* Sr2HfZrO6 (I4/m): PBE (remark: doubtful: the cell and its end members may not have kept one structure) ΔH_mix relative to SrZrO₃ (I4/mcm) and SrHfO₃ (I4/mcm) 0.116 meV per atom